Calculations on BaNiCl6 (space group R-3m) (at 2 GPa) with r2SCAN meta-GGA yield an average volume per atom of 22.9 A^3/atom.

Calculations on rhombohedral CsZnAs3O6 (space group R3) with r2SCAN meta-GGA yield an average electron effective mass of 0.91 m_e.

Calculations on tetragonal ordered Ni3Si0.5Ge0.5 (space group P4/mmm) (-1% uniaxial strain along [100]) with r2SCAN meta-GGA yield a strain-induced change in total energy of 0.718 meV per atom and a uniaxial stress σ (positive in tension) of -2.247 GPa.

Calculations on Ca2TcO4 (space group I4/mmm) with r2SCAN meta-GGA yield an average volume per atom of 12.6 A^3/atom.

Calculations on CrBiSe2 (space group R-3m) with PBEsol+DMFT yield a largest long-lived d-shell local moment in the paramagnetic state of 3.198 Bohr magnetons and an instantaneous d-shell moment (maximum over sites) of 3.417 Bohr magnetons.

With MACE-MPA-0 (machine-learned potential), we obtain for orthorhombic Ba2ZnAl (space group Imm2) a formation energy of -0.13 eV/atom.

With DFT (PBEsol), we obtain for rhombohedral bismuth ferrite (space group R3c) (+2.25% shear strain between [1-100] and [0001]) a magnetic moment of 0.00 Bohr magnetons per atom. Experimentally, BiFeO3 (perovskite) has a saturation moment per atom of 0.01 μB (in a saturating field, 5 K, weak ferromagnetism of canted antiferromagnet, epitaxial film, SQUID magnetometry).

Calculations on tetragonal Ba5AuZn4 (space group P4/mmm) with PET-MAD-S 1.6 (machine-learned potential) yield a G_Hill of 15.74 GPa, an E_Hill of 39.71 GPa, an elastic constant C11 of 46.17 GPa, an elastic constant C12 of 18.37 GPa, an elastic constant C13 of 18.61 GPa and an elastic constant C33 of 45.95 GPa.